Calculated properties

PET-OMAD-S (machine-learned potential) gives monoclinic Y-Zn-Al compound Y$_2$Zn$_3$Al (Cm) a volume of 19.5 Å^3/atom.
MACE-MPA-0 (machine-learned potential) gives Rh2PdZn3 (P4/mmm) a volume of 14.0 Å^3/atom.
DFT-r2SCAN predicts that tetragonal copper titanium antimonide CuTi$_2$Sb$_3$ (P-4m2) has an average DOS within approximately ±0.4 eV of the Fermi level of 0.695 states/eV per atom.
DFT-HSE06 gives RuCu (Amm2) a formation energy from the elements of 0.33 eV atom⁻¹.
rSCAN predicts that tetragonal Ta-Pt compound Ta$_7$Pt (I4/mmm) (-1.5% uniaxial strain parallel to [100]) has a theoretical E$_g$ of 0.00 eV.
HLE16 gives monoclinic ordered Cs$_{1.5}$K$_{0.5}$AgAs (Pm) an average high-frequency dielectric constant of 5.181 and a direction-averaged n(0) of 2.276.
DFT-HSE06 gives Ag2CoSiO4 (I-42m) a net magnetic moment μ of 0.38 μ_B/atom.
WC gives orthorhombic AgPS (Pnma) (remark: doubtful: it includes the strain energy of another functional's geometry) a formation energy from the elements of -0.10 eV atom⁻¹.
DFT-PBEsol predicts that Mg2ScTi3C2Sn2 (Fmmm) has a formation energy from the elements of -0.46 eV atom⁻¹.
DFT-r2SCAN gives tetragonal ordered Cd$_{0.25}$Zn$_{0.75}$S (P-4m2) (fixed CdZn$_3$Se$_4$ cell) a softest optical mode frequency at q = 0 (negative if unstable) of 58.54 cm^-1.
PET-OMAD-S (machine-learned potential) gives trigonal B$_3$P$_2$N (P3m1) a volume of 9.6 Å^3/atom.
DFT-PBEsol predicts that orthorhombic Al$_3$Cu$_2$PdZr$_2$Sc (Amm2) has an average DOS within approximately ±0.2 eV of the Fermi level of 0.700 states/eV per atom, a Voigt–Reuss–Hill shear modulus of 60.72 GPa, an E$_{Hill}$ of 157.3 GPa, an isotropic Poisson ratio (VRH) of 0.295, a polycrystalline longitudinal sound velocity of 5.891 km/s and a transverse sound velocity v$_t$ of the polycrystalline aggregate of 3.175 km/s.